Simulation summary

| Formula | Symmetry | System | Functional | Remark | Result |
|---|---|---|---|---|---|
| NiPtAu2Ag4 | Pm, #6 | biaxially strained by +3% in the (001) plane, cell otherwise fixed | EAM (force field) | - | strain energy 23.12 meV atom⁻¹; average in-plane stress (tensile positive) 6.946 GPa |
| B1 cadmium oxide | - | uniaxial strain ∥ [001]: +2.25% | PBEsol | - | strain energy 2.529 meV atom⁻¹; σ (uniaxial, tension positive) 2.898 GPa |
| CO2 | Pa-3 | +3% uniaxial strain along [110] | PET-OMat-S+D3(BJ) (machine-learned potential) | - | strain energy 0.306 meV atom⁻¹; σ (uniaxial, tension positive) 0.221 GPa |
| ordered Ge1.5Si1.5N4 | R3, #146 | uniaxial strain ∥ [0001]: +1.5% | r2SCAN | - | strain energy 3.307 meV atom⁻¹; σ (uniaxial, tension positive) 6.824 GPa |
| LuZnPO | R-3m, #166 | uniaxially strained by +2.4% along [0001], zero transverse strain | MACE-MPA-0 (machine-learned potential) | - | strain energy 5.279 meV atom⁻¹; σ (uniaxial, tension positive) 4.230 GPa |
| Ba4Zn2PNAs2 | Pm, #6 | (001) plane strained biaxially by -0.5% | r2SCAN | - | strain energy 0.356 meV atom⁻¹; average in-plane stress (tensile positive) -0.348 GPa |
| Bi6S2Te7 | C2/m, #12 | (100) plane strained biaxially by -1.5% | r²SCAN+D3(BJ) | - | strain energy 3.534 meV atom⁻¹; average in-plane stress (tensile positive) -1.117 GPa |
| Y4N2STe2 | C2/m, #12 | uniaxial strain ∥ [001]: -0.8% | r2SCAN | - | strain energy 0.260 meV atom⁻¹; σ (uniaxial, tension positive) -0.371 GPa |
| Hg4SSe2Te | R3m, #160 | (10-10) plane strained biaxially by -1.5% | PBEsol | - | strain energy 2.515 meV atom⁻¹; average in-plane stress (tensile positive) -0.949 GPa |
| La4Ni6Au2SiGe7 | I-42m | +2% biaxial strain in the (001) plane | r2SCAN | doubtful | strain energy 7.022 meV atom⁻¹ |
| Ni6BBi2 | Fm-3m, #225 | uniaxial strain ∥ [110]: -1% | PET-OMAD-S (machine-learned potential) | - | strain energy -0.075 meV atom⁻¹; σ (uniaxial, tension positive) -0.390 GPa |
| stannite Cu2ZnGeSe4 | I-42m | -1% biaxial strain in the (100) plane | OFR2 | - | strain energy 1.324 meV atom⁻¹; average in-plane stress (tensile positive) -0.806 GPa |